Simulation summary

r2SCAN+rVV10 run on Ti₁₈CsB₁₈O₆N₆ (P6̄2m, hexagonal) finished: volume per atom = 10.3 Å³ per atom
r2SCAN run on Tc₃ReO (P3̄m1, trigonal) finished: volume per atom = 13.5 Å³ per atom
r2SCAN run on Al₂ZnPd₂ (P4/mbm, tetragonal) finished: volume per atom = 15.1 Å³ per atom
r2SCAN+rVV10 run on Bi₂Hg₂Pt₃ (R3̄m, rhombohedral) finished: volume per atom = 22.1 Å³ per atom
PBEsol run on Ta₂TiN₃ (P6̄2m, hexagonal) finished: volume per atom = 10.3 Å³ per atom
r2SCAN+rVV10 run on Al₂La₈Ba₂Sb₂O₃ (I4/mmm, tetragonal) finished: volume per atom = 28.1 Å³ per atom
r2SCAN+rVV10 run on Li3Al3Sb4 (P-42m) finished: volume per atom = 24.6 Å³ per atom
r2SCAN run on Ga₂VO₈As (Amm2, orthorhombic) finished: volume per atom = 11.3 Å³ per atom